First-principles data

Q: What does r²SCAN give for interstitial Ni in amorphous Nb₂O₅ (charge state 0, averaged over the lowest-energy site in each cell) (remark: this method missed its lab check; a learned potential made the glass; charge or spin leaves the guest in some cells; an electronic state is unsure)?
A: The distance from Ni to its nearest neighbor is 1.91 Å.

Q: What does r²SCAN give for an additional Ni atom in organosilicate glass (SiCOH) with a 25% fraction of CH₂ bridging groups (charge state -1, averaged over the lowest-energy site in each cell) (remark: this method missed its lab check; the glass is a bond-switching model)?
A: The distance from Ni to its nearest neighbor is 1.54 Å.

Q: What does r²SCAN give for interstitial Ni at the threading edge (a-type) dislocation in GaN (space group P63mc) (Burgers vector 1/3⟨11-20⟩, line along [0001], glide plane (1-100), core structure: 8 ring, one defect per 10.4 Å of line) (remark: an electronic state is unsure)?
A: The distance between Ni and its closest neighboring atom at the core, charge +1 is 1.94 Å, the Löwdin Q(Ni), core site, charge state +1 is 0.90 e, the m_Hirshfeld(Ni) at the dislocation core, q = +1 is 0.87 Bohr magnetons, the lowest-energy site to core center distance (q = +1) is 1.5 Å and the excess Voronoi volume of its most stable site in the clean dislocation core, for charge state +1 is 11.1 %.